Computed values

At the PBE level, SnGe2N4 in Pm shows a minimum first-shell coordination distance d_min of Sn of 1.989 angstrom and a longest Sn bond length in the first coordination shell of 2.057 angstrom.
According to PBE, Au10SnBi in C2 has a minimum first-shell coordination distance d_min of Sn of 2.938 angstrom and a longest Sn bond length in the first coordination shell of 3.030 angstrom.
At the PBEsol level, SnHfSiO6 in P2 shows a minimum first-shell coordination distance d_min of Sn of 1.929 angstrom and a longest Sn bond length in the first coordination shell of 1.929 angstrom.
At the PBEsol level, AuCu3Sn4 in C2/m shows a minimum first-shell coordination distance d_min of Sn of 2.650 angstrom and a longest Sn bond length in the first coordination shell of 2.794 angstrom.